{"formula": "clean 2×1-reconstructed Si(001) surface", "case": "band of the rock of CH3 bonded to Si (mixed with the wag of SiH2 bonded to C and Ge; 2 modes per cell) at the reacting site after the step SiH3CH3(g) → SiH2CH3* + H* (at neighbouring atoms of two dimers in one row (bare Ge and bare Ge)), 2.4 nm² cell", "xc": "r2SCAN+rVV10", "remark": "the product may have lower forms", "weight of the assigned motion in the band [%]": 62}
{"formula": "cubic yttrium(III) oxide", "case": "Na substitutional on Y (NaY), on the 8a site with 6 O neighbours at a mean 2.28 Å, in the growth that favours it most, with chemical potentials relative to the elements of -1.98 eV for Na and -8.04 eV for Y", "xc": "r2SCAN with HSE06 band edges + a polaron self-interaction correction", "remark": "not checked against measurements", "defect formation energy ΔH_D,q (q = -1, E_F = E_V) [eV]": 4.54}
{"formula": "gaseous BiF", "case": "name: bismuth monofluoride", "xc": "ωB97X-D3(BJ)", "Bi partial atomic charge (Hirshfeld) [e]": 0.31, "F partial atomic charge (Hirshfeld) [e]": -0.31, "Bi Hirshfeld spin population": 1.90, "F Hirshfeld spin population": 0.10}
{"formula": "single Br-for-Ni substitution (site depth 3.8 Å) in Ni-terminated δ-Ni2Si(100)", "case": "axes b < a < c, Br relaxes off the site", "xc": "r2SCAN+rVV10 on rescaled rev-vdW-DF2 geometries", "remark": "the same calculation in rev-vdW-DF2 missed its lab check on pure metals; the clean slab may be magnetic", "ΔE_sub for μ(Br) = E(HBr gas) − ½ E(H2 gas) and μ(Ni) = E(FM solid Ni) [eV]": 4.93}
{"formula": "CHCHCHCHCHCHCC(ads) → CHCHCHCC(ads) + CHCHCH(ads) on Cu(111)", "xc": "optB88-vdW//rev-vdW-DF2", "remark": "not checked against measurements", "reaction energy E_rxn, non-interacting separate adsorbates [eV]": 1.23}
{"formula": "amorphous Si3N4 with 4.3 NH2 and 4.3 NH per nm²", "case": "reaction WF6 → WF5* + F* at a full inhibitor layer of acetic acid (bound by AcOH + NH2* → C2H3O2* + NH3; 4.3 per nm²), 1.16 nm² cell, gas at 10 Pa", "xc": "transition-state theory on optB88-vdW//r2SCAN+rVV10", "remark": "not checked against measurements; its edge-sharing tetrahedra may be unusually reactive; one patch of a glass that a learned potential made; the product can fall back, so it assumes a further step that takes 1 s; the slab has a lower form; with estimated vibrations", "log10(net TOF / s⁻¹) at 250 °C, without competing reactions": -4.6, "log10(net TOF / s⁻¹) at 400 °C, without competing reactions": -6.3, "log10(net TOF / s⁻¹) at 550 °C, without competing reactions": -7.4}
{"formula": "polar orthorhombic (Pca21) Hf0.5Zr0.5O2 with Y on 12.5% of the cation sites, Ce on 6.25% of the cation sites and compensating vacancies on 3.12% of the O sites", "case": "stress-free, one quasi-random Hf13Zr13Y4Ce2O62 cell", "xc": "PBEsol", "remark": "the polar phase is strongly distorted; a more distorted form of the stress-free polar phase is lower", "lattice constant a [Å]": 5.228, "b [Å]": 5.118, "c-axis length [Å]": 5.132}
{"formula": "Si2H6 adsorbed on Mo(110) precovered with 6.2 I per nm²", "case": "1.12 nm² cell", "xc": "rev-vdW-DF2", "remark": "it may split as it lands", "length of the longest Si-H bond within the adsorbed species [Å]": 1.50, "Si–Si bond length in the adsorbate [Å]": 2.35}
{"formula": "zinc(II) oxide (ZnO)", "case": "Mg substitutional on Zn (MgZn), charge 0, C3v symmetry, local vibrational mode: the highest of 2, 2-fold degenerate, in a phonon gap", "xc": "r2SCAN", "remark": "its lab check passed, but had no case like this", "wave number within the harmonic approximation [cm⁻¹]": 313, "vibrational frequency in the harmonic approximation with magnesium-26 rather than magnesium-24 in the defect center [cm⁻¹]": 308}
{"formula": "electron-impact ion-pair formation from gas-phase MoF3Cl3 giving MoF3Cl2⁺ and Cl⁻", "xc": "B2GP-PLYP-D3(BJ)//ωB97X-D3(BJ)", "remark": "not checked against measurements", "thermochemical threshold at 0 K [eV]": 7.68}
{"formula": "GaAs", "sg": "F-43m", "case": "in shear on (111) along [11-2], other stresses relaxed", "xc": "r2SCAN", "elastic strain energy per atom at a shear strain of 21% [meV/atom]": 97.8, "elastic strain energy per atom at a shear strain of 24.5% [meV/atom]": 127.4, "elastic strain energy per atom at a shear strain of 28% [meV/atom]": 158.8, "elastic strain energy per atom at a shear strain of 31.5% [meV/atom]": 191.4, "elastic strain energy per atom at a shear strain of 35% [meV/atom]": 224.6, "elastic strain energy per atom at a shear strain of 38.5% [meV/atom]": 257.7}
{"formula": "amorphous In-Ga-Zn oxide (In:Ga:Zn = 5:1:6)", "case": "O atom (bonded to 2 In and 2 Zn; 3.22 Å from the defect) at interstitial H (charge -1; as a hydroxyl; nearest metals Zn at 2.5 Å, In at 2.6 Å, In at 2.6 Å, Ga at 2.7 Å and Zn at 2.9 Å)", "xc": "r2SCAN", "remark": "not checked against measurements; a learned potential made the glass; it may ionize in a larger cell; metals trap two of the electrons, and in HSE06 such forms are almost never as stable as charge +1; without the cell's charged background, about 0.2 eV higher per unit of positive charge; with the core hole its sign may differ", "O 1s binding energy shift in the initial-state approximation, relative to the O mean in the pristine film [eV]": -0.10, "O 1s binding energy shift in the initial-state approximation, relative to the same atom without the defect [eV]": -0.16}
{"formula": "isolated system of one neutral barium atom and one neutral tantalum atom", "case": "lowest electronic state found, relative to the separate atoms", "xc": "scalar-relativistic ωB97M-V", "remark": "not checked against measurements", "pair interaction energy at an interatomic distance of 0.9 Å [eV]": 492.5, "pair interaction energy at an interatomic distance of 1 Å [eV]": 314.7, "pair interaction energy at an interatomic distance of 1.1 Å [eV]": 204.2}
{"formula": "amorphous In-Ga-Zn oxide (In:Ga:Zn = 1:3:6)", "case": "O atom (bonded to 1 Ga and 2 Zn at 1.79 to 1.93 Å), defect-free, quenched sample 4", "xc": "r2SCAN with semicore states", "remark": "such values missed their lab check; a learned potential made the glass; the sign means little, as η is near 1", "NQCC C_Q for ¹⁷O [MHz]": -4.59}
{"formula": "bulk solid PdCl2", "sg": "Pnnm", "case": "etch reaction PdCl2(s) + 2 NH3(g) → PdCl2(NH3)2(g)", "xc": "RPBE//r2SCAN+rVV10", "remark": "only r2SCAN+rVV10 has a lab check's verdict", "overall reaction energy per removed atom [eV]": -1.40}
{"formula": "amorphous InGaZnO4", "case": "In atom (with a share of the trapped electrons; neighbours O at 2.06, 2.14 and 2.25 Å; nearest metal Ga at 2.68 Å; 2.27 Å from the defect) at an O vacancy (charge 0; the missing O was bonded to 1 In, 1 Ga and 2 Zn; nearest metals Ga at 1.8 Å, In at 2.3 Å, Zn at 2.5 Å, Zn at 2.5 Å and Zn at 3.2 Å)", "xc": "r2SCAN", "remark": "not checked against measurements; a learned potential made the glass; with the core hole its sign may differ", "In 1s binding energy shift in the initial-state approximation, relative to the In mean in the pristine film [eV]": 0.46, "In 1s binding energy shift in the initial-state approximation, relative to the same atom without the defect [eV]": 0.77}
{"formula": "hydroxylated α-cristobalite SiO2(101) (single silanols, 4.9 OH/nm²)", "case": "band of the antisymmetric deformation of CH3 bonded to C (mixed with the scissor of CH2 bonded to two C; 2 modes per cell) at the reacting site after the step O-H* + Si(nPr)Cl3 → O-Si(nPr)Cl2* + HCl, 1.6 nm² cell", "xc": "PBEsol", "remark": "such values missed their lab check in r2SCAN+rVV10; the product may have lower forms", "intensity-weighted centroid of the harmonic frequencies [cm⁻¹]": 1424}
{"formula": "Si–O scission (cluster: Si(CH3)(OH)2-OSiH3, model for: low-k OSG, etchant: aq. H2PO4⁻)", "case": "3 further explicit waters, etchant at 1 mol/L, associative path", "xc": "ωB97M-V/SMD//B3LYP-D4", "remark": "this method missed its lab check; the change with temperature is unreliable", "free energy of activation ΔG_act (80 °C, max. rise from reactants or any prior minimum) [kJ/mol]": 83.4, "log₁₀(k_TST/s⁻¹) per bond (80 °C, [etchant] = 1 M)": 0.5, "free energy of activation ΔG_act (160 °C, max. rise from reactants or any prior minimum) [kJ/mol]": 98.6, "log₁₀(k_TST/s⁻¹) per bond (160 °C, [etchant] = 1 M)": 1.1}
{"formula": "the gas-phase dissociative electron attachment e⁻ + (COF)2 → OCFCO + F⁻", "case": "parent molecule: oxalyl fluoride", "xc": "PBE0-D3(BJ)//ωB97X-D3(BJ)", "remark": "not checked against measurements", "thermochemical threshold at 0 K [eV]": 1.64}
{"formula": "amorphous Al2O3 capped with amorphous HfO2", "case": "O atom (bonded to 3 Al at 1.79 to 2.19 Å and 1 Hf at 2.34 Å; 2.4 Å from the defect's centre; 1.5 Å into the amorphous Al2O3 from the interface) at an O vacancy (charge +2; 0.3 Å into the amorphous Al2O3 from the interface) in a stack", "xc": "r2SCAN ΔSCF on HSE06 geometries", "remark": "atoms' shifts narrowly missed their lab check; one small model of the interface; includes a wider rearrangement of the stack; atoms move off their sites; the defect has rebonded away from its first site; the band offset between the layers probably has the wrong sign", "O 1s core-level shift with respect to the mean binding energy in the interior of a-HfO2 without the defect [eV]": 1.60}
{"formula": "Ir(CH2CHCH2)(CO)3 adsorbed on Ir(211)", "xc": "detailed balance with unit sticking on RPBE//rev-vdW-DF2", "remark": "the same calculation in rev-vdW-DF2 missed its lab check on binding energies; some starts fell apart, so it may be short-lived", "log10(k_d/s⁻¹) for desorption at 200 °C": 1.7, "log10(k_d/s⁻¹) for desorption at 300 °C": 4.9, "log10(k_d/s⁻¹) for desorption at 400 °C": 7.1}
{"formula": "(0001)-oriented α-Al2O3 with its surface hydroxylated to 15.3 bridging OH per nm²", "case": "Hf atom (in HfI3; bonded to 3 I, and to 3 O of the surface) of the adsorbed product of the step O-H* + HfI4 → O-HfI3* + HI, coverage 0.73 per nm²", "xc": "HSE06 ΔSCF on r2SCAN+rVV10 geometries", "remark": "its lab check passed, but had no case like this; its calibration, in a metal, may not carry over; the product may have lower forms; less sure for a transition metal in a compound", "Hf 4f7/2 XPS peak position on a binding-energy scale zeroed at the adsorbate-free surface's vacuum level and calibrated with one measured line [eV]": 20.88}
{"formula": "a-HfO2 (6.7 OH/nm²)", "case": "reaction O-[C5H13O2Si]* + HfCp(NMe2)3 → O-Hf(C5H5)(NMe2)2* + [C5H13O2Si]NMe2* (HfCp(NMe2)3 = (cyclopentadienyl)tris(dimethylamido)hafnium) at a full inhibitor layer of trimethoxy(propyl)silane (bound by Si(nPr)(OMe)3 + H* → SiC5H13O2* + CH4O; 2.5 per nm²), less one molecule per cell,, 1.19 nm² cell", "xc": "HSE06-D3(BJ)//r2SCAN+rVV10", "remark": "not checked against measurements; one patch of a glass that a learned potential made; other bonds change too", "E(adsorbed products) − E(separated reactants) [eV]": -0.17}
{"formula": "In4AsP3", "sg": "P-43m", "case": "Cu in an interstitial position (Cu_{i}), an ordered alloy", "xc": "DD-RSH-CAM", "remark": "a lower state may be missing; this method missed its lab check", "highest stable defect charge state [e]": 1, "lower limit of the stable charge states [e]": 0.00}